r2SCAN+rVV10 predicts that Bi3SbTe6 [P21/m, No. 11] has a formation energy of -0.19 eV per atom.

r2SCAN+rVV10 predicts that Ru3AlSb4 [P2/m, No. 10] (spin polarization neglected) has a formation energy of -0.34 eV per atom.

DFT-r2SCAN predicts that ZnAuF3 [Pmn21, No. 31] has a formation energy of -1.81 eV per atom.

r2SCAN+rVV10 predicts that NbVO4F2 [P1, No. 1] has a formation energy of -2.89 eV per atom.

DFT-r2SCAN predicts that TiVFe6 [R-3m] has a formation energy of -0.06 eV per atom.

DFT-r2SCAN gives ScFeP [Pnma] a formation energy of -1.06 eV per atom.

r2SCAN+rVV10 gives AgPtSe2 [P-1, No. 2] a formation energy of -0.20 eV per atom.

DFT-r2SCAN predicts that ScZn2Ga [P3m1] has a formation energy of -0.44 eV per atom.

DFT-r2SCAN predicts that Mg2WFe [P4/nmm] has a formation energy of 0.06 eV per atom.

DFT-r2SCAN gives CoFeVO5 [Pnma, No. 62] a formation energy of -1.92 eV per atom.

r2SCAN+rVV10 predicts that GeTeSe4 [C2/m, No. 12] has a formation energy of -0.12 eV per atom.

DFT-r2SCAN predicts that Nb2MoO6 [P21/c, No. 14] has a formation energy of -2.54 eV per atom.